At the one-shot HSE06 on r2SCAN+rVV10 orbitals and geometries level, a freestanding (001)-oriented monoclinic Hf0.5Zr0.5O2 (P21/c) thin film with a thickness of 4 cation layers (alternating planes of hafnium and zirconium, uptake of 2 H2O per 27 Å² cell on each face) (remark: the same calculation in r2SCAN+rVV10 missed its lab check) shows a surface energy γ (mean of both faces, relative to the crystal and free H2O at 0 K) of 0.0 J/m2 and a reaction energy per H2O taken up by the bare film (negative if exothermic) of -1.235 eV.

At the r2SCAN ΔSCF on r2SCAN+rVV10 geometries level, an O atom (bonded to C, and to Ti of the surface) of intact adsorbed acetylacetone (enol) on clean (001) face of TiSi2 in the C54 structure (θ = 0.64 nm⁻²) (remark: not checked against measurements; the thin slab distorts; the surface is metastable, as it has a lower form) shows a core-level O 1s binding-energy shift (relative to O bonded to C in gaseous Hacac, after adding the adsorbate-free surface's work function) of -2.00 eV, an initial-state part of the O 1s shift (relative to O bonded to C in gaseous Hacac, after adding the adsorbate-free surface's work function) of 0.59 eV and a final-state (screening) part of the O 1s shift (relative to O bonded to C in gaseous Hacac, after adding the adsorbate-free surface's work function) of -2.59 eV.

At the r2SCAN+rVV10 level, P42/nmc tetragonal Hf0.5Zr0.5O2, Ba on 3.12% of cation sites, compensating O vacancies on 1.56% of O sites (in-plane cell vectors of the polar phase's (001) plane scaled by +2% biaxial strain, own orientation of lowest energy, one special quasi-random Zr16Hf15BaO63 cell) (remark: this method missed its lab check; the tetragonal cell is distorted, and is tetragonal only on average) shows an average low-frequency dielectric constant at constant strain of 35.5, a clamped static out-of-plane κ for a fourfold axis lying in the film plane of 41.9, a minimum principal static dielectric constant (clamped, constant strain) of 22.5, an intermediate principal static dielectric constant at constant strain of 38.6 and a maximum principal value of the clamped static dielectric tensor (constant strain) of 45.4.

At the ωB97M-V/C-PCM//B3LYP-D4 level, water attack on a Si(OH)3-CH2SiH3 cluster representing SiC or SiCO with Si–C bond rupture in aqueous medium (3 further explicit waters, in pure water, an alternative to the lowest path found, dissociative path) (remark: this method missed its lab check) shows a Gibbs free energy of activation ΔG‡ at 25 °C for the greatest climb from the reactants or any previously reached minimum of 206.4 kJ/mol.

At the r2SCAN+rVV10//rev-vdW-DF2 level, the reaction NO* → N* + O* on Ir(111) (remark: not checked against measurements) shows a reaction energy with each species adsorbed separately of -1.25 eV.

According to optB86b-vdW on r2SCAN geometries, the Ni_Mo defect in dimolybdenum nitride in No. 141 (Δμ_i ≤ 0 and vacancy E_f ≥ 0 as the only bounds on the rich limits, no limits from other compounds) (remark: not checked against measurements; the host's order may not be its lowest; the perfect host can distort, which makes this less sure; may not be converged with the cell's size) has a Ni impurity formation energy in the Mo-rich limit, referenced to bulk Ni of 0.03 eV and a Ni impurity formation energy in the N-rich limit, referenced to bulk Ni of -0.22 eV.

At the r2SCAN meta-GGA level, the Mo_i defect in Ti2AlN in No. 194 (remark: not checked against measurements; it pushes an atom of Al off its site) shows a heat of solution of Mo from bulk molybdenum of 3.18 eV.

According to DFT-LDA, wurtzite Al0.75Sc0.25N with B on 8.33% of the cation sites (stress-free, one quasi-random Al32Sc12B4N48 cell, single domain) (remark: not checked against measurements) has a C11 of 297 GPa, a C12 of 144 GPa, a C13 of 126 GPa, a C33 of 224 GPa and a C44 of 98 GPa.

According to a mean-field microkinetic model on optB88-vdW//rev-vdW-DF2 (worse than guessing on published processes), thermal ALD of TaSi2 on Si-terminated TaSi2(10-12) using TaCl5 and then SiH2I2 (doses: 10 Pa for 2 s then 100 Pa for 10 s, with 5 s purges) (remark: this model missed its lab check; some by-products' volatility is assumed; no growth of TaSi2; that may be false, as this functional puts deposition too far uphill) has a net Si GPC at 100 °C of 0.00 atoms/nm², a net Ta GPC at 100 °C of 0.00 atoms/nm², a net Si GPC at 200 °C of 0.00 atoms/nm² and a net Ta GPC at 200 °C of 0.00 atoms/nm².

According to RPBE on rescaled rev-vdW-DF2 geometries, substitutional Ni at a top-layer Si site of the Si-terminated tetragonal MoSi2(112) surface (Ni does not stay on-site when relaxed) (remark: the same calculation in rev-vdW-DF2 missed its lab check on pure metals) has a substitutional formation energy referenced to ferromagnetic solid Ni and to solid Si of 0.67 eV and an energy change on moving the impurity to this site from an equivalent site 4.4 Å below the surface of -1.04 eV.

According to r2SCAN ΔSCF on r2SCAN+rVV10 geometries, an S atom (bonded to H and C, and to Hf of the surface) of intact adsorbed BuSH on amorphous HfO2 surface at a coverage of 6.7 OH per nm² (θ = 0.84 nm⁻²) (remark: not checked against measurements; one small patch, and a learned potential made the glass) has a core-level S 2p3/2 binding-energy shift (relative to S bonded to H and C in gaseous BuSH) of -0.86 eV, an initial-state part of the S 2p3/2 shift (relative to S bonded to H and C in gaseous BuSH) of 0.67 eV and a final-state (screening) part of the S 2p3/2 shift (relative to S bonded to H and C in gaseous BuSH) of -1.53 eV.

According to LAK on r2SCAN geometries, an In atom (bonded to 5 O and 1 H; to 5 O without the defect; 1.95 Å from the defect) at an O vacancy holding one H (charge -1; as H on metal; the missing O was bonded to 3 In and 1 Zn; nearest metals Ga at 1.7 Å, In at 1.7 Å, In at 2.5 Å, In at 2.9 Å and Zn at 3.2 Å) in In-Ga-Zn oxide (amorphous, 4:1:1 metal atomic ratio) (remark: such values missed their lab check, which had only other elements; a learned potential made the glass; metals trap two of the electrons, and in HSE06 such forms are almost never as stable as charge +1) has a QCC C_Q for In-115 of 191 MHz.

According to rev-vdW-DF2, the reaction HCOOH* + Cl* → HCOO* + HCl* on Rh(111) (remark: this method missed its lab check) has an activation energy E_a (reference: reactants adsorbed separately) of 0.95 eV.

According to CCSD(T)//ωB97X-D3(BJ), the gas-phase dissociative ionization e⁻ + SiH2BrI → SiH2I + Br⁺ + 2 e⁻ (remark: not checked against measurements) has a thermochemical threshold at 0 K of 15.50 eV.

According to transition-state theory on optB88-vdW//r2SCAN+rVV10, the reaction Cl* + SiH4 → H* + SiH3Cl on Si(100)-(2×1):Cl with one Cl per dimer atom (1.18 nm² supercell, gas pressure 10 Pa) (remark: r2SCAN+rVV10 missed its lab check on sticking probabilities) has a log₁₀ of the net reaction rate per surface site (s⁻¹) at 150 °C, side reactions ignored of -15.0, a log₁₀ of the net reaction rate per surface site (s⁻¹) at 250 °C, side reactions ignored of -11.8, a log₁₀ of the net reaction rate per surface site (s⁻¹) at 350 °C, side reactions ignored of -9.6 and a log₁₀ of the net reaction rate per surface site (s⁻¹) at 450 °C, side reactions ignored of -8.0.

At the DFT (PBEsol) level, the band of the bend of SH bonded to Ge (one mode per cell) at the reacting site after the step H2S(g) → SH* + H* (at two bonded surface atoms (bare Ge and bare Ge)) on Ge(110) covered with hydrogen except at the reacting site (slab model with a cell area of 1.4 nm²) (remark: the product may have lower forms) shows a harmonic frequency of 688 cm⁻¹.